Simulation summary

compound; space group; case; theory; remark; substitution energy [eV]
Hf4NbC5; R-3m; nitrogen at the carbon position (site 3 of 3), 1 of 20 replaced; PBEsol; -; -1.6
MnGaGe; P4/nmm; cadmium at the germanium position, 1 of 8 replaced; r2SCAN; doubtful: it includes the strain energy of another functional's geometry; 0.8
beta-WSi2; -; scandium at the tungsten position, 1 of 9 replaced; HSE06; doubtful: it includes the strain energy of another functional's geometry; -0.1
Sc3GeN; Cmcm; hafnium at the scandium position (14-fold site), 1 of 18 replaced; r2SCAN+SOC; doubtful: it includes the strain energy of another functional's geometry; 0.1
YB4; P4/mbm; aluminum at the boron position (site 1 of 3), 1 of 32 replaced; r2SCAN+SOC; -; 5.2
In4TeS3; Pm; antimony at the tellurium position, 1 of 4 replaced; r2SCAN; -; 1.6
L12 Ni3Sn; -; tantalum at the tin position, 1 of 8 replaced; PBEsol; -; -0.9
Nb9Mo7; Pm-3m; Hf substituting for Mo (site 2 of 3), 1 in 14; HSE06; -; 0.8
Al3N2As; P63mc; zinc at the aluminum position (next to 4 N), 1 of 24 replaced; LDA+SOC; -; 0.7
AuAgF5; C2/c; cadmium at the silver position, 1 of 4 replaced; r2SCAN+D3(BJ); -; -3.5
A15 Nb3Au; -; platinum at the niobium position, 1 of 24 replaced; HSE06; -; -1.4
MgCd4S3Se2; Cm; bismuth at the cadmium position (next to 4 Se), 1 of 12 replaced; SevenNet-l3i5 (machine-learned potential); -; 1.2